Calculated properties

| Formula | Symmetry | Case | Theory | Remark | Result |
|---|---|---|---|---|---|
| SbB3N4 | Imm2 | - | r2SCAN+D3(BJ) | - | DOS within ~0.2 eV of E_F 0.196 states/eV per atom |
| HfAuGe | P-62m | at 2 GPa | GGA-PBEsol | - | DOS within ~0.2 eV of E_F 0.597 states/eV per atom |
| La2Ag4ZnPb | R-3m | - | LDA | - | DOS within ~0.2 eV of E_F 0.411 states/eV per atom |
| CoAg | Pm-3m | - | r²SCAN | - | DOS within ~0.2 eV of E_F 1.141 states/eV per atom; average Fermi velocity 3.103 10⁵ m/s; spin polarization near E_F -73.57 %; largest single-site spin moment (m_max) 2.042 Bohr magnetons |
| Si2CGe | P-4m2 | (001)-plane biaxial strain: +1% | SCAN | - | DOS within ~0.2 eV of E_F 0.136 states/eV per atom |
| Co2PdSi6 | P-3m1 | - | r²SCAN | - | DOS within ~0.2 eV of E_F 0.236 states/eV per atom |
| Li2Bi | Fd-3m | - | GGA-PBE | - | DOS within ~0.2 eV of E_F 0.523 states/eV per atom |
| Na3Bi2 | C2/c | uniaxially strained by -1.2% along [100] | r²SCAN | doubtful | DOS within ~0.2 eV of E_F 0.279 states/eV per atom |
| ScGeInTe4 | I-4m2 | - | BLYP | - | DOS within ~0.2 eV of E_F 0.425 states/eV per atom |
| PdAg3 | I4/mmm | uniaxially strained by +1.5% along [001] | GGA-PBE | - | DOS within ~0.2 eV of E_F 0.298 states/eV per atom; average Fermi velocity 9.873 10⁵ m/s; elastic strain energy 0.624 meV per atom; uniaxial stress σ (positive in tension) 0.785 GPa |
| SrCaRu2O6 | Imm2 | uniaxially strained by -1.5% along [100] | GGA-PBEsol | - | DOS within ~0.2 eV of E_F 0.540 states/eV per atom; spin polarization near E_F -23.87 %; largest single-site spin moment (m_max) 0.951 Bohr magnetons; elastic strain energy 1.649 meV per atom; uniaxial stress σ (positive in tension) -2.910 GPa |
| Y3ScMg4 | Im-3m | - | r2SCAN+SOC | - | DOS within ~0.2 eV of E_F 1.168 states/eV per atom |
| full-Heusler MnCo2Si | - | - | LDA | - | DOS within ~0.2 eV of E_F 0.423 states/eV per atom; average Fermi velocity 3.922 10⁵ m/s; spin polarization near E_F 40.82 %; shear modulus (VRH average) 119.4 GPa; polycrystalline Young's modulus (Hill) 310.9 GPa; second-order elastic constant C11 362.1 GPa |
| TaSiCSn | Pmm2 | (001)-plane biaxial strain: -2.4% | r²SCAN | - | DOS within ~0.2 eV of E_F 0.425 states/eV per atom; average Fermi velocity 4.884 10⁵ m/s |
| Sn2AuIn | Fm-3m | - | GGA-PBEsol | doubtful | DOS within ~0.2 eV of E_F 0.409 states/eV per atom; average Fermi velocity 7.740 10⁵ m/s |
| LuRu3C | Pm-3m | (110)-plane biaxial strain: -1.2% | r²SCAN | - | DOS within ~0.2 eV of E_F 0.553 states/eV per atom; elastic strain energy 6.103 meV per atom; average of the two in-plane principal stresses (tension taken as positive) -5.967 GPa |
| AgCu2Ga | P4/mmm | (001)-plane biaxial strain: +2% | LDA | - | DOS within ~0.2 eV of E_F 0.280 states/eV per atom; average Fermi velocity 10.51 10⁵ m/s |
| ZrTa3Si4 | Pmm2 | - | optB88-vdW | - | DOS within ~0.2 eV of E_F 0.468 states/eV per atom |
| WRe | Pm-3m | at 16 GPa | SCAN | - | DOS within ~0.2 eV of E_F 0.735 states/eV per atom |
| Cr3Si-type Nb3Pt | - | at 2 GPa | WC | - | DOS within ~0.2 eV of E_F 1.195 states/eV per atom |
| PdNi3 | P4/mmm | uniaxially strained by -1.2% along [110] | GGA-PBE | - | DOS within ~0.2 eV of E_F 1.713 states/eV per atom; spin polarization near E_F -78.14 %; largest single-site spin moment (m_max) 0.751 Bohr magnetons; elastic strain energy 0.801 meV per atom; uniaxial stress σ (positive in tension) -1.761 GPa |
| Sb (antimony) | Pm-3m | - | PBEsol+D3(BJ) | doubtful | DOS within ~0.2 eV of E_F 0.472 states/eV per atom |
| CuBiOTe | P4/nmm | uniaxially strained by -3% along [001] | GGA-PBE | doubtful | DOS within ~0.2 eV of E_F 0.074 states/eV per atom |
| WMoCo6 | P-6m2 | - | GGA-PBE | - | DOS within ~0.2 eV of E_F 0.713 states/eV per atom; spin polarization near E_F -15.42 %; largest single-site spin moment (m_max) 0.383 Bohr magnetons |